| Crystal | Symmetry | System | Functional | Remark | Result |
|---|---|---|---|---|---|
| cristobalite-like GeSe2 | #122 | Ru(Ge) defect | r2SCAN+rVV10 | this charge state isn't settled | distance from the Ru atom to its nearest neighbour, Se (charge -2) 2.31 Å; displacement of the Ru atom from the lattice site (charge -2) 0.62 Å |
| rock-salt PbSe | Fm-3m | interstitial Ru | DD-RSH-CAM | this charge state isn't settled | distance from the Ru atom to its nearest neighbour, Se (charge +1) 2.63 Å |